Simulation summary

Within ωB97M-V/SMD//B3LYP-D4 with no outer waters, [Pt(H2O)4]²⁺(aq) + C2H3N3(aq) ⇌ [Pt(C2H3N3)(H2O)3]²⁺(aq) + H2O (ligand, in any protonation state: 1,2,4-triazole) (remark: this method missed its lab check; the method's mean absolute error on like measurements is 8.1 log units) is found to have a log K for binding at 25 °C of 12.0 and a standard-state reaction Gibbs free energy (25 °C) of -68.4 kJ mol⁻¹.

The reaction O-H* + MoCl5 → O-MoCl4* + HCl at a full inhibitor layer of (dimethylamino)trimethylsilane (bound by SiMe3(NMe2) + H* → SiC3H9* + C2H7N; 3.4 per nm²), less one molecule per cell, on a-TiO2 (4.1 OH/nm²) (1.46 nm² cell) was studied in r2SCAN+rVV10 (remark: one patch of a glass that a learned potential made), where its q_Bader of the reacting O atom at the transition state equals -1.12 e, its q_Bader of the reacting H atom at the transition state equals 0.50 e, its q_Bader of the reacting Mo atom at the transition state equals 2.20 e and its q_Bader of the reacting Cl atom at the transition state equals -0.49 e.